HSE06+D3 run on Sn2ZrS4Se2 (Cm), uniaxial strain ∥ [010]: +2.4% (remark: doubtful) finished: hole conductivity effective mass (directional harmonic mean) = 0.460 m_e
r²SCAN run on alpha-PbO2-type MgH2, uniaxial strain ∥ [010]: +1.6% finished: hole conductivity effective mass (directional harmonic mean) = 1.252 m_e, E(ε) − E(0) = 0.534 meV/atom, uniaxial stress σ (positive in tension) = 1.247 GPa
r²SCAN run on CsLi2Cl3 (P-4m2), on the lattice of CsLi2Br3 (remark: doubtful) finished: hole conductivity effective mass (directional harmonic mean) = 3.921 m_e
rVV10 run on COTe (R3m), at p = 0.5 GPa finished: hole conductivity effective mass (directional harmonic mean) = 1.297 m_e
LDA run on AlCdAgTe3 (Cm) (remark: doubtful) finished: hole conductivity effective mass (directional harmonic mean) = 0.634 m_e
PBEsol run on Al4P3Sb (P-4m2), lattice parameters set to Al4As3Sb values (remark: doubtful) finished: hole conductivity effective mass (directional harmonic mean) = 0.353 m_e
r²SCAN+rVV10 run on Na6AsPS8 (Pm), -2% uniaxial strain along [001] (remark: doubtful) finished: hole conductivity effective mass (directional harmonic mean) = 2.581 m_e
r²SCAN+D4 run on alpha-tetrathiafulvalene (C6H4S4) (P2_1/c), biaxially strained by +0.5% in the (001) plane finished: hole conductivity effective mass (directional harmonic mean) = 2.190 m_e, E(ε) − E(0) = 0.045 meV/atom, average in-plane stress (tensile positive) = 0.103 GPa
rev-vdW-DF2 run on 3R-MoSe2 (R3m), uniaxial strain ∥ [0001]: -2% finished: hole conductivity effective mass (directional harmonic mean) = 0.874 m_e, E(ε) − E(0) = 1.418 meV/atom, uniaxial stress σ (positive in tension) = -1.013 GPa; vs experiment: MoSe2 (phase not stated): hole mass 0.67 m_e (monolayer, spin-resolved, lighter of two spin-split valence bands)
r²SCAN run on GeSn3S7Se (R3m) (remark: doubtful) finished: hole conductivity effective mass (directional harmonic mean) = 0.823 m_e
PBEsol run on PbMg6O8 (Fm-3m) (remark: doubtful) finished: hole conductivity effective mass (directional harmonic mean) = 1.442 m_e
LDA run on Bi3SbO2S4 (Cm), at 4.5 GPa finished: hole conductivity effective mass (directional harmonic mean) = 0.819 m_e